Simulation summary

Crystal & Symmetry & Case & Theory & Substitution energy [eV] \\
\hline
ScGaAlN$_3$ & P6$_3$mc, No. 186 & oxygen on the nitrogen site (O$_{N}$) (next to 3 Al and 1 Sc), 1 in every 18 substituted & PBEsol & -1.06 \\